DFT results

Q: What does ωB97M-V/SMD//B3LYP-D4 with no outer waters give for aqueous [Pd(C2H3O2)(H2O)3]⁺ (square planar, singlet, ligand bound by 1 carboxyl O; ligand, in any protonation state: acetate)?
A: The Pd–ligand Wiberg bond order (carboxyl O donor) is 0.43, the lowest Pd–H2O bond order (Wiberg) is 0.28 and the largest Pd–O(water) Wiberg bond index is 0.36.